First-principles data

## pristine Ru(0001), surface Ru atom (bonded to 9 Ru, and to C of the adsorbate; level with the adsorbate-free surface's top heavy atom) beside intact adsorbed HfCp2Me2, coverage 0.99 per nm²
RPBE ΔSCF on r²SCAN+rVV10 geometries results
remark: its lab check passed, but had no case like this; at best metastable, as a reacted form is lower
ruthenium 3d5/2 electron binding energy below the Fermi level after calibration against a single experimental peak: 279.73 eV
ΔBE(Ru 3d5/2) vs. the substrate peak: -0.27 eV

## clean (110)-oriented RuAl surface, surface Ru atom (bonded to 6 Al and 4 Ru, and to Cl of the adsorbate; 0.1 Å above the adsorbate-free surface's top heavy atom; one of 3 alike) beside reacted GaCl3 (split into ClGa (on Ru) and 2 × Cl (on Al and Ru)), coverage 1.00 per nm²
r²SCAN ΔSCF on r²SCAN+rVV10 geometries results
remark: its lab check passed, but had no case like this; its calibration, in a metal, may not carry over; other products may be lower
ruthenium 3d5/2 electron binding energy below the Fermi level after calibration against a single experimental peak: 278.64 eV